DFT results

Ca5Ir3O12 (P-62m), Se substituting for O (4-fold site), 1 in 24 by r2SCAN-L => density of electronic states g(E) within roughly 0.4 eV on either side of the Fermi level 0.576 states/eV per atom
rock-salt HfC (Fm-3m), Bi substituting for Hf, 1 in 16 by r2SCAN+SOC => density of electronic states g(E) within roughly 0.4 eV on either side of the Fermi level 0.195 states/eV per atom